Formula & Symmetry & Case & Theory & Remark & Result & observed \\
\hline
Mg2Sr5Ba5 & C2/m, #12 & substitutional sodium impurity at the strontium site (13-fold site), 1 out of 15 & PBEsol & - & substitution energy 0.24 eV & - \\
Ti2Sn2Au3AgTe8 & C2, #5 & - & PBEsol & - & energy of mixing from Ag2SnTiTe4 and Au2SnTiTe4 in the Fmm2 structure 0.732 meV/atom & - \\
GaInLa2 & P4/mmm, #123 & (110) face, t_film = 10.7 Å & MS-PBEl & - & work function 2.75 eV & - \\
SnPd14Sb & P4/mmm, #123 & neutral tin on the palladium site (site 4 of 5), supercell size: 32 atoms, reference: pure elements & r2SCAN+rVV10 & doubtful: it includes the strain energy of another functional's geometry & defect formation energy -2.21 eV & - \\
InCu3Ag2 & P3m1, #156 & - & r2SCAN & - & density of states within about 0.4 eV of the Fermi level 0.303 states/eV per atom & - \\
ZnCu2GeTe4 & I-4, #82 & substitutional tantalum impurity at the copper site (site 2 of 2), 1 out of 8 & SCAN+rVV10 & doubtful: the moment doesn't fit the electron count, so bands are partly filled on this k-mesh & calculated gap between filled and empty levels 0.000 eV & - \\
Zn2Au2Pd5 & C2/m, #12 & - & r2SCAN+SOC & - & density of states within about 0.4 eV of the Fermi level 0.467 states/eV per atom & - \\
Sn3Sr2O8 & C2/m, #12 & (110) face, t_film = 11.1 Å & HSE06 & - & surface energy 1.02 J/m2 & - \\
rutile GeO2 & P42/mnm & Te substituting for Ge, 25% Te & PBEsol & - & calculated gap between filled and empty levels 0.128 eV & - \\
Ge2SeTe & R3m & (11-20) surface, 6.1 Å film & r2SCAN & - & electron affinity 4.30 eV & - \\
AlInSc4N6 & P2/m, #10 & substitutional cadmium impurity at the aluminum site, 1 out of 4 & r2SCAN & - & substitution energy 4.33 eV & - \\
InAsS3 & - & P substituting for As in a sheet, 1 in 4 & r2SCAN & - & substitution energy 0.24 eV & - \\
Cd3SSeTe & Imm2, #44 & (100) face, t_film = 6.5 Å & PBEsol & - & ionization energy 5.35 eV & - \\
ZrCaO3 & R3c, #161 & (11-20) face, t_film = 8.4 Å & HSEsol & - & calculated band gap 5.12 eV & - \\
TaBa2RbO5 & Immm, #71 & (100) face, t_film = 8.1 Å & LDA & - & electron affinity 0.65 eV & - \\
Si2GeO6 & Ima2, #46 & - & r2SCAN & - & mean electron mass 0.53 m_e & - \\
MoNbV2Te8 & Pmm2, #25 & - & rVV10 & - & volume 26.9 Å³/atom & - \\
Au5MgSr & I-4m2, #119 & - & vdW-DF-cx & doubtful: it includes the strain energy of another functional's geometry & energy of formation -0.54 eV/atom & - \\
W11NbTa4 & P-4m2, #115 & neutral tantalum monovacancy (next to 8 W), supercell size: 32 atoms, reference: pure elements & SevenNet-l3i5 (machine-learned potential) & - & defect formation energy 3.08 eV & - \\
Cu3Co2Hf3 & P31m, #157 & substitutional rhodium impurity at the cobalt site, 1 out of 6 & BEEF-vdW & - & density of states within about 0.4 eV of the Fermi level 0.741 states/eV per atom & - \\
La2SrP & R3m, #160 & (11-20) face, t_film = 8.1 Å & HSE06 & - & work function 2.61 eV & - \\
ilmenite-type TiMgO3 & - & - & LDA (VWN) & - & calculated widest gap near the Fermi level 3.605 eV; calculated gap between filled and empty levels 3.605 eV & band gap 3.7 eV (298 K) \\
Pt3Ca2Sb & R-3m, #166 & neutral antimony on the platinum site, supercell size: 24 atoms & PBEsol & - & density of states within about 0.4 eV of the Fermi level 0.397 states/eV per atom & - \\
InNi3 & Pm-3m, #221 & substitutional antimony impurity at the indium site, 1 out of 8 & PBEsol & - & density of states within about 0.4 eV of the Fermi level 1.128 states/eV per atom; net spin moment of the cell 4.114 μB; largest spin moment on one atom 0.199 μB & - \\